B3LYP-D4/C-PCM predicts that the second transition state in the aqueous cleavage of the Si-N bond of Si(NH2)(OH)2-NH2 (a cluster model of silicon nitride) by two HF (3 further explicit waters, etchant at 1 mol/L, its parts already together, associative path; at this point: 2 H transfers) has a Si–N distance to the leaving group of 1.967 Å and an absolute value of the imaginary frequency of 848 cm^-1.
B3LYP-D4/C-PCM gives the fifth transition state in the aqueous cleavage of the Si-N bond of Si(NH2)2F-N(SiH3)2 (a cluster model of silicon nitride) by H3PO4 with H3O⁺ (3 further explicit waters, etchant at 1 mol/L, its parts already together, associative path; at this point: 2 H transfers) a Si–N distance to the leaving group of 1.862 Å and an absolute value of the imaginary frequency of 388 cm^-1.
B3LYP-D4/C-PCM predicts that TS3 (aq.) of Si-N hydrolysis in cluster SiF3-N(SiH3)2 modelling Si3N4 under acid, H3O⁺ (6 further explicit waters, etchant at 1 mol/L, associative path; at this point: H transfer) has a Si–N distance to the leaving group of 1.818 Å and an absolute value of the imaginary frequency of 1020 cm^-1.
B3LYP-D4/C-PCM gives the fourth intermediate in the aqueous cleavage of the Si-N bond of Si(NH2)F2-NHSiH3 (a cluster model of silicon nitride) by HF with H3PO4 (3 further explicit waters, etchant at 1 mol/L, its parts already together, associative path; at this point: adduct) a Si–N distance to the leaving group of 1.831 Å.
B3LYP-D4/C-PCM gives the third transition state in the aqueous cleavage of the Si-N bond of Si(NH2)3-NH2 (a cluster model of silicon nitride) by F⁻ (1 further explicit water, etchant at 1 mol/L, associative path; at this point: Si-N breaks) a Si–N distance to the leaving group of 2.626 Å and an absolute value of the imaginary frequency of 112 cm^-1.
B3LYP-D4/C-PCM predicts that the first transition state in the aqueous cleavage of the Si-N bond of Si(NH2)2-NH in the ring Si(NH2)2NH(SiH2NH)3 (a cluster model of silicon nitride) by HF2⁻ (3 further explicit waters, etchant at 1 mol/L, associative path; at this point: Si-F forms) has a Si–N distance to the leaving group of 1.712 Å, an absolute value of the imaginary frequency of 142 cm^-1, a length of the partially formed Si-F bond of 2.414 Å and an attack angle relative to the bond to the leaving group of 79 °.
ωB97X-D3(BJ) gives the product complex of the gas-phase ligand exchange Mo((CH3)3CN)2(N(CH3)2)2 + SiH2Cl2 → MoH((CH3)3CN)2(N(CH3)2) + SiHCl2N(CH3)2 (S = 0) a d(Si–N) for the bond formed by the reaction of 1.84 Å and a MBO(Si–N) for the bond formed during the reaction of 0.81.
B3LYP-D4/C-PCM gives the third transition state in the aqueous cleavage of the Si-N bond of Si(OH)3-NHSi(OH)3 (a cluster model of silicon nitride) by HO2⁻ (keeping its O-O bond) (3 further explicit waters, etchant at 1 mol/L, associative path; at this point: Si-N breaks) a Si–N distance to the leaving group of 2.379 Å and an absolute value of the imaginary frequency of 165 cm^-1.
B3LYP-D4/C-PCM predicts that the fifth transition state in the aqueous cleavage of the Si-N bond of Si(NH2)2(OH)-NH2 (a cluster model of silicon nitride) by HF with HCl (3 further explicit waters, etchant at 1 mol/L, its parts already together, associative path; at this point: Si-N breaks) has a Si–N distance to the leaving group of 2.832 Å and an absolute value of the imaginary frequency of 113 cm^-1.
B3LYP-D4/C-PCM predicts that the first intermediate in the aqueous cleavage of the Si-N bond of Si(NHSiH3)F2-NHSiH3 (a cluster model of silicon nitride) by H3PO4 with H3O⁺ (3 further explicit waters, etchant at 1 mol/L, its parts already together, associative path; at this point: adduct) has a Si–N distance to the leaving group of 1.698 Å, a length of the new Si-O bond of 1.679 Å and an angle between the newly bound group and the leaving group at the reaction center of 123 °.
B3LYP-D4/C-PCM predicts that the first intermediate in the aqueous cleavage of the Si-N bond of Si(NH2)(OH)2-NHSiH3 (a cluster model of silicon nitride) by HO2⁻ (keeping its O-O bond) (3 further explicit waters, etchant at 1 mol/L, associative path; at this point: adduct) has a Si–N distance to the leaving group of 1.745 Å.
B3LYP-D4/C-PCM predicts that the fourth intermediate in the aqueous cleavage of the Si-N bond of SiF3-NHSiF3 (a cluster model of silicon nitride) by HF2⁻ (3 further explicit waters, etchant at 1 mol/L, associative path; at this point: adduct) (remark: a structure keeps a stray imaginary mode) has a Si–N distance to the leaving group of 2.055 Å, a length of the new Si-O bond of 1.769 Å and an angle between the newly bound group and the leaving group at the reaction center of 88 °.
ωB97X-D3(BJ) predicts that an intermediate of the gas-phase silylation Ir(Me-amd)(CO)2 + Si2H6 → Ir(SiH3)(CO)2 + SiH3N(C(CH3)(NCH3))(CH3) (singlet, whose only reacting bonds are the old Ir-N and the new Ir-Si; Me-amd: N,N'-dimethylacetamidinate) has a d(Si–N) for the bond formed by the reaction of 2.95 Å and a MBO(Si–N) for the bond formed during the reaction of 0.03.
B3LYP-D4/C-PCM predicts that the first saddle point along the Si–N bond-breaking path for SiF3-NHBH2 (SiBN cluster model) + HF + H3O⁺ in water (3 further explicit waters, etchant at 1 mol/L, its parts already together, associative path; at this point: Si-F forms and H transfer) has a Si–N distance to the leaving group of 1.705 Å, an absolute value of the imaginary frequency of 114 cm^-1, a length of the partially formed Si-F bond of 2.317 Å and an attack angle relative to the bond to the leaving group of 81 °.
B3LYP-D4/C-PCM predicts that the intermediate in the aqueous cleavage of the Si-N bond of Si(CH3)(NH2)2-NHSiH3 (a cluster model of SiCN) by OH⁻ with N(CH3)4⁺ (3 further explicit waters, etchant at 1 mol/L, its parts already together, associative path; at this point: adduct) has a Si–N distance to the leaving group of 1.768 Å, a length of the new Si-O bond of 1.873 Å and an angle between the newly bound group and the leaving group at the reaction center of 84 °.
B3LYP-D4/C-PCM predicts that the second intermediate in the aqueous cleavage of the Si-N bond of Si(NH2)2(OH)-NH2 (a cluster model of silicon nitride) by HF with HCl (3 further explicit waters, etchant at 1 mol/L, its parts already together, associative path; at this point: adduct) has a Si–N distance to the leaving group of 1.956 Å.
B3LYP-D4/C-PCM predicts that the second intermediate in the aqueous cleavage of the Si-N bond of SiCl(OH)2-NHSiH3 (a cluster model of nitride with leftover Cl) by two HF (3 further explicit waters, etchant at 1 mol/L, its parts already together, associative path; at this point: adduct) has a Si–N distance to the leaving group of 1.898 Å, a length of the new Si-F bond of 1.628 Å and an angle between the newly bound group and the leaving group at the reaction center of 90 °.
B3LYP-D4/C-PCM predicts that the intermediate in the aqueous cleavage of the Si-N bond of Si(OSi(OH)3)(OH)2-NHSiH3 (a cluster model of nitride with silica on it) by HF2⁻ with NH4⁺ (3 further explicit waters, etchant at 1 mol/L, its parts already together, associative path; at this point: adduct) has a Si–N distance to the leaving group of 2.027 Å, a length of the new Si-F bond of 1.714 Å and an angle between the newly bound group and the leaving group at the reaction center of 175 °.
B3LYP-D4/C-PCM predicts that the first transition state for cleavage of the Si-N bond in the silicon nitride cluster model Si(NH2)3-NH2 by aqueous HF2⁻ (6 further explicit waters, etchant at 1 mol/L, associative path; at this point: Si-F forms) has a Si–N distance to the leaving group of 1.845 Å, an absolute value of the imaginary frequency of 142 cm^-1, a length of the partially formed Si-F bond of 2.412 Å and an attack angle relative to the bond to the leaving group of 76 °.
B3LYP-D4/C-PCM gives the second intermediate in the aqueous cleavage of the Si-N bond of Si(OH)F2-NHSiH3 (a cluster model of silicon nitride) by HO2⁻ (keeping its O-O bond) (3 further explicit waters, etchant at 1 mol/L, associative path; at this point: adduct) a Si–N distance to the leaving group of 1.941 Å.
B3LYP-D4/C-PCM gives the second transition state in the aqueous cleavage of the Si-N bond of Si(OSi(OH)3)(OH)2-NHSiH3 (a cluster model of nitride with silica on it) by HO2⁻ (keeping its O-O bond) (3 further explicit waters, etchant at 1 mol/L, associative path; at this point: H transfer) a Si–N distance to the leaving group of 1.891 Å and an absolute value of the imaginary frequency of 935 cm^-1.
B3LYP-D4/C-PCM predicts that the fourth transition state in the aqueous cleavage of the Si-N bond of Si(NHSiH3)(NH2)2-NH2 (a cluster model of silicon nitride) by HF with H3PO4 (3 further explicit waters, etchant at 1 mol/L, its parts already together, associative path; at this point: Si-O breaks and H transfer) has a Si–N distance to the leaving group of 1.930 Å and an absolute value of the imaginary frequency of 86 cm^-1.
B3LYP-D4/C-PCM predicts that the third transition state in the aqueous cleavage of the Si-N bond of Si(NH2)(OH)2-NHSiH3 (a cluster model of silicon nitride) by H3PO4 with H3O⁺ (3 further explicit waters, etchant at 1 mol/L, its parts already together, associative path; at this point: Si-N breaks) has a Si–N distance to the leaving group of 2.959 Å and an absolute value of the imaginary frequency of 58 cm^-1.
B3LYP-D4/C-PCM predicts that the third intermediate in the aqueous cleavage of the Si-N bond of Si(NH2)2(OH)-NHSiH3 (a cluster model of silicon nitride) by H3PO4 (4 further explicit waters, etchant at 1 mol/L, associative path; at this point: adduct) has a Si–N distance to the leaving group of 1.801 Å.